{"formula": "Si5C3", "sg": "I-42m", "case": "neutral Si vacancy (3-fold site), 40-atom cell, C-rich", "xc": "LDA", "remark": "doubtful: it includes the strain energy of another functional's geometry", "energy of formation [eV]": 2.8}
{"formula": "LaPd₆In", "sg": "P4/mmm, No. 123", "case": "neutral V_La center, 32-atom supercell, referenced to the pure elements", "xc": "PET-OMat-S (machine-learned potential)", "energy of formation [eV]": 5.0}
{"formula": "ordered Ga₀.₅Al₀.₅P₀.₇₅Sb₀.₂₅", "sg": "P3m1, No. 156", "case": "neutral Al_Sb center, 32-atom supercell, referenced to the pure elements", "xc": "LDA", "remark": "doubtful: it includes the strain energy of another functional's geometry", "energy of formation [eV]": 0.9}
{"formula": "Si₈C₇Ge", "sg": "Pmm2, No. 25", "case": "neutral V_C center (site 3 of 5), 32-atom supercell, referenced to the pure elements", "xc": "r²SCAN+D3(BJ)", "remark": "doubtful", "energy of formation [eV]": 2.4}
{"formula": "Li₂MgGeTe₄", "sg": "I4̄, No. 82", "case": "neutral V_Ge center, 32-atom supercell, referenced to the pure elements", "xc": "AM05", "remark": "doubtful: it includes the strain energy of another functional's geometry", "energy of formation [eV]": 2.6}
{"formula": "Au₂AgTe₄", "sg": "C2/c, No. 15", "case": "neutral Au_Ag center, 28-atom supercell, referenced to the pure elements", "xc": "r²SCAN", "energy of formation [eV]": -0.1}
{"formula": "Nb₂WSe₂Te₄", "sg": "P3m1, No. 156", "case": "neutral W_Te center (site 3 of 4), 36-atom supercell, referenced to the pure elements", "xc": "rVV10", "energy of formation [eV]": 3.1}
{"formula": "ordered In₀.₅Ga₀.₅Se₀.₇₅Te₀.₂₅", "sg": "P3m1, No. 156", "case": "neutral Ga_In center (site 1 of 4), 48-atom supercell, referenced to the pure elements", "xc": "SevenNet-l3i5+D3(BJ) (machine-learned potential)", "energy of formation [eV]": -0.2}
{"formula": "ordered MgSi₀.₅Ge₀.₅O₃", "sg": "P1, No. 1", "case": "neutral V_Mg center (4-fold site), 30-atom supercell, referenced to the pure elements", "xc": "PET-OMat-S (machine-learned potential)", "energy of formation [eV]": 5.9}
{"formula": "TaW₂MoGe₈", "sg": "Pm, No. 6", "case": "neutral V_Ge center (site 2 of 8), 24-atom supercell, referenced to the pure elements", "xc": "AM05", "remark": "doubtful: it includes the strain energy of another functional's geometry", "energy of formation [eV]": 2.2}
{"formula": "Ag₃CuIn₈", "sg": "P422, No. 89", "case": "neutral V_In center, 24-atom supercell, referenced to the pure elements", "xc": "BEEF-vdW", "remark": "doubtful: it includes the strain energy of another functional's geometry", "energy of formation [eV]": 0.5}
{"formula": "MgYSn2", "sg": "P4/mmm", "case": "neutral Sn-on-Y antisite, 32-atom cell, from the pure elements", "xc": "PBEsol", "energy of formation [eV]": 2.3}